amorphous Ga-Zn oxide (Ga:Zn = 5:1), O atom (bonded to 3 Ga; to 2 Ga without the defect; 3.96 Å from the defect) at interstitial H (charge -1; as a hydroxyl; nearest metals Ga at 2.2 Å, Zn at 2.5 Å, Ga at 2.5 Å, Ga at 2.7 Å and Ga at 3.1 Å) by HSE06 on r2SCAN geometries (remark: such values missed their lab check; a learned potential made the glass; metals trap two of the electrons; includes a lasting rearrangement of the glass) => ¹⁷O NMR quadrupolar coupling parameter C_Q 5.43 MHz